amorphous In-Ga-Zn oxide (In:Ga:Zn = 1:4:1), O atom (bonded to 1 In and 2 Ga at 1.82 to 2.11 Å), defect-free, quenched sample 5; LAK on r2SCAN geometries (remark: such values missed their lab check; a learned potential made the glass); nuclear quadrupole coupling constant C_Q of ¹⁷O: 4.47 MHz
amorphous Ga-Zn oxide (Ga:Zn = 1:1), O atom (bonded to 1 Ga and 2 Zn; 2.60 Å from the defect) at interstitial H (charge -1; as H on metal; nearest metals Zn at 1.6 Å, Zn at 2.0 Å, Zn at 3.2 Å, Ga at 3.2 Å and Zn at 3.5 Å); HSE06 on r2SCAN geometries (remark: such values missed their lab check; a learned potential made the glass; usually not the lowest form at this charge); nuclear quadrupole coupling constant C_Q of ¹⁷O: 5.45 MHz